compound, space group, theory, remark, result
Cl9Cs3Eu2, P-3m1, r²SCAN+rVV10, the magnetic order is undecided, largest local moment 6.11 μB; volume magnetization μ0M 0.31 T; energetic preference for ferromagnetism over the lowest-lying alternative ordering -1 meV per magnetic atom
Mn4NbZr, R3m, r2SCAN, -, largest local moment 3.16 μB; volume magnetization μ0M 0.57 T; absolute value of the spin polarization at EF 26 %
BiInSe5W, Pca21, r²SCAN+rVV10, the magnetic order is undecided, largest local moment 1.41 μB; volume magnetization μ0M 0.11 T; absolute value of the spin polarization at EF 97 %; energetic preference for ferromagnetism over the lowest-lying alternative ordering 0.0 meV per magnetic atom
Hg2O27W9, P-62m, HSE06, -, largest local moment 0.17 μB; volume magnetization μ0M 0.02 T
Fe5N, P2/m, r2SCAN, -, largest local moment 3.12 μB; volume magnetization μ0M 2.37 T; absolute value of the spin polarization at EF 58 %; energetic preference for ferromagnetism over the lowest-lying alternative ordering 34 meV per magnetic atom
BaFeTe3, P1, r2SCAN, -, largest local moment 3.11 μB; volume magnetization μ0M 0.00 T; energetic preference for ferromagnetism over the lowest-lying alternative ordering -73 meV per magnetic atom
ErFeZn2, P-3m1, r2SCAN, 4f moments left out; the magnetic order is undecided, largest local moment 2.85 μB; volume magnetization μ0M 0.44 T; absolute value of the spin polarization at EF 20 %; energetic preference for ferromagnetism over the lowest-lying alternative ordering 3 meV per magnetic atom
F6Hg2Mn, P21/c, r²SCAN+U+rVV10, -, largest local moment 4.26 μB; volume magnetization μ0M 0.00 T; energetic preference for ferromagnetism over the lowest-lying alternative ordering -2 meV per magnetic atom
Al7LaO18V6, R-3, HSE06, -, largest local moment 2.06 μB; volume magnetization μ0M 0.00 T; energetic preference for ferromagnetism over the lowest-lying alternative ordering -373 meV per magnetic atom
NbTe5, Cmcm, r²SCAN+rVV10, -, largest local moment 0.46 μB; volume magnetization μ0M 0.00 T; absolute value of the spin polarization at EF 0.00 %; energetic preference for ferromagnetism over the lowest-lying alternative ordering -8 meV per magnetic atom
Ho4Ga2AlSi2, Cmcm, r2SCAN, 4f moments left out; the magnetic order is undecided, largest local moment 0.08 μB; volume magnetization μ0M 0.03 T; absolute value of the spin polarization at EF 6 %
Mn4N3, Pm-3m, r2SCAN, -, largest local moment 3.33 μB; volume magnetization μ0M 0.02 T; absolute value of the spin polarization at EF 17 %; energetic preference for ferromagnetism over the lowest-lying alternative ordering -124 meV per magnetic atom
Fe2Ni2O9Se2, P321, r²SCAN+U+rVV10, -, largest local moment 3.85 μB; volume magnetization μ0M 0.00 T; energetic preference for ferromagnetism over the lowest-lying alternative ordering -137 meV per magnetic atom
Ir3MnNb12, Fm-3, r2SCAN, the magnetic order is undecided, largest local moment 3.01 μB; volume magnetization μ0M 0.00 T; absolute value of the spin polarization at EF 0.00 %; energetic preference for ferromagnetism over the lowest-lying alternative ordering -3 meV per magnetic atom
Ba3Mn4Zn4As4Te5, P42/mmc, r²SCAN+rVV10, -, largest local moment 3.95 μB; volume magnetization μ0M 0.00 T; energetic preference for ferromagnetism over the lowest-lying alternative ordering -434 meV per magnetic atom
CrNiSi2, Pnnm, r2SCAN, -, largest local moment 2.72 μB; volume magnetization μ0M 0.00 T; absolute value of the spin polarization at EF 0.00 %; energetic preference for ferromagnetism over the lowest-lying alternative ordering -70 meV per magnetic atom